First-principles data

Compound	Space group	Theory	Remark	ΔH_mix relative to ScNbFeSi2 (C2/m) and ScNbFeGe2 (C2/m) [meV/atom]
Fe2GeNb2Sc2Si3	Cm	DFT-HSE06	doubtful: it includes the strain energy of another functional's geometry	33.26